| formula | symmetry | case | theory | result |
|---|---|---|---|---|
| Al2GaN3 | #129 | biaxially strained by -1.2% in the (110) plane | r²SCAN | cell volume per atom 8.5 Å3/atom |
| Zn2Pt6N | #123 | - | GGA-PBEsol | elastic tensor component C33 265.5 GPa; elastic tensor component C44 35.82 GPa; Hill-averaged Poisson ratio 0.418; polycrystalline longitudinal sound velocity 4.025 km/s; shear sound speed (polycrystalline) 1.508 km/s; θD^el 210.1 K |